| formula | symmetry | system | theory | result |
|---|---|---|---|---|
| CoRu$_{2}$Sc$_{3}$ | #123 | - | r2SCAN | mean atomic volume 15.8 Å^3/atom |
| GaZnAgTe$_{3}$ (010) | #8 | slab thickness = 6.5 Å | HSE06 | conduction band minimum below the vacuum level 3.80 eV |